First-principles data

a-Al2O3 (7.2 OH/nm²), surface Al atom (bonded to 5 O, and to N of the adsorbate; 1.9 Å below the adsorbate-free surface's top heavy atom) beside intact adsorbed tBuNH2, 0.90 nm⁻² coverage / HSE06 ΔSCF on r²SCAN+rVV10 geometries (remark: one small patch, and a learned potential made the glass; the surface is metastable, as it has a lower form; its calibration, in a metal, may not carry over) / core-level Al 2p3/2 binding energy (from the vacuum level of the adsorbate-free surface, calibrated to one measured line): 79.81 eV